Simulation summary

Within r²SCAN, hexagonal tin disulfide in P63/mmc (temperature: 600, doping: 20) is found to have a conductivity mass with 10²⁰ electrons per cm³ at 600 K of 0.51 mₑ, a complexity factor with 10²⁰ electrons per cm³ at 600 K of 3.8, a peak power factor with electrons at 600 K for 10 fs along the best axis of 46.5 μW/(cm K²), a conductivity mass with 10²⁰ holes per cm³ at 600 K of 1.33 mₑ, a complexity factor with 10²⁰ holes per cm³ at 600 K of 10.1 and a peak power factor with holes at 600 K for 10 fs along the best axis of 110.1 μW/(cm K²).